AlHF2(ads) on RuAl(110) with Al/Ru termination was studied in rev-vdW-DF2, where its change in zero-point energy upon adsorption equals 0.02 eV, its total net Bader charge summed over the adsorbate atoms equals 0.03 e, its ΔΦ_ads at an area of 1.01 nm² per adsorbate equals 0.67 eV and its ω_max of the adsorbate (harmonic) equals 1724 cm^-1. adsorbed O2 on Al-terminated NiAl(100) was studied in rev-vdW-DF2 (remark: some starts fell apart, so it may be short-lived), where its change in zero-point energy upon adsorption equals 0.04 eV, its total net Bader charge summed over the adsorbate atoms equals -1.61 e, its ΔΦ_ads at an area of 1.0 nm² per adsorbate equals 0.58 eV and its ω_max of the adsorbate (harmonic) equals 806 cm^-1. SiF3CH3_ads on platinum (111) was studied in rev-vdW-DF2, where its change in zero-point energy upon adsorption equals 0.01 eV, its total net Bader charge summed over the adsorbate atoms equals -0.03 e, its ΔΦ_ads at an area of 1.29 nm² per adsorbate equals -0.05 eV and its ω_max of the adsorbate (harmonic) equals 3040 cm^-1. adsorbed MoOBr4 on Si-terminated Mo5Si3(110) was studied in rev-vdW-DF2, where its change in zero-point energy upon adsorption equals 0.02 eV, its total net Bader charge summed over the adsorbate atoms equals -1.87 e, its ΔΦ_ads at an area of 1.01 nm² per adsorbate equals 0.65 eV and its ω_max of the adsorbate (harmonic) equals 674 cm^-1. AlClI2 adsorbed on Al/Cu-terminated η2-CuAl(001) (axes b < c < a) was studied in rev-vdW-DF2, where its change in zero-point energy upon adsorption equals 0.01 eV, its total net Bader charge summed over the adsorbate atoms equals -0.41 e, its ΔΦ_ads at an area of 1.23 nm² per adsorbate equals 0.65 eV and its ω_max of the adsorbate (harmonic) equals 490 cm^-1. Within rev-vdW-DF2, C2H6 adsorbed on Sc/Si-terminated ScSi(010) (axes c < a < b) is found to have a change in zero-point energy upon adsorption of 0.02 eV, a total net Bader charge summed over the adsorbate atoms of -0.10 e, a ΔΦ_ads at an area of 1.16 nm² per adsorbate of -0.24 eV and an ω_max of the adsorbate (harmonic) of 3016 cm^-1. CH3NC(CH3)NCH2 on a NiSi(010) surface terminated by both Ni and Si atoms (indexed with b < a < c) was studied in rev-vdW-DF2, where its change in zero-point energy upon adsorption equals 0.1 eV, its total net Bader charge summed over the adsorbate atoms equals -1.49 e, its ΔΦ_ads at an area of 1.16 nm² per adsorbate equals -1.27 eV and its ω_max of the adsorbate (harmonic) equals 3069 cm^-1. AlH2(CH3) adsorbed on Al-terminated Ni2Al3(10-11) was studied in rev-vdW-DF2, where its change in zero-point energy upon adsorption equals 0.06 eV, its total net Bader charge summed over the adsorbate atoms equals -0.96 e, its ΔΦ_ads at an area of 1.21 nm² per adsorbate equals 0.25 eV and its ω_max of the adsorbate (harmonic) equals 3026 cm^-1. C2H6 adsorbed on Ir(100) was studied in rev-vdW-DF2, where its change in zero-point energy upon adsorption equals -0.03 eV, its total net Bader charge summed over the adsorbate atoms equals 0.03 e, its ΔΦ_ads at an area of 1.19 nm² per adsorbate equals -0.36 eV and its ω_max of the adsorbate (harmonic) equals 3019 cm^-1. Within rev-vdW-DF2, CH3NCH2 adsorbed on Al/Cu-terminated θ-CuAl2(101) is found to have a change in zero-point energy upon adsorption of 0.05 eV, a total net Bader charge summed over the adsorbate atoms of -1.36 e, a ΔΦ_ads at an area of 1.41 nm² per adsorbate of -0.23 eV and an ω_max of the adsorbate (harmonic) of 2962 cm^-1. Within rev-vdW-DF2, SiI4 adsorbed on Co/Si-terminated CoSi2(110) is found to have a change in zero-point energy upon adsorption of 0 eV, a total net Bader charge summed over the adsorbate atoms of -0.03 e, a ΔΦ_ads at an area of 1.21 nm² per adsorbate of -0.55 eV and an ω_max of the adsorbate (harmonic) of 368 cm^-1. adsorbed SiI3OCH3 on the silicon-terminated (210) surface of HfSi (indexed with b < c < a) was studied in rev-vdW-DF2 (remark: an adsorbate has partly split; some starts fell apart, so it may be short-lived), where its change in zero-point energy upon adsorption equals -0.03 eV, its total net Bader charge summed over the adsorbate atoms equals -0.95 e, its ΔΦ_ads at an area of 1.07 nm² per adsorbate equals 0.07 eV and its ω_max of the adsorbate (harmonic) equals 3026 cm^-1.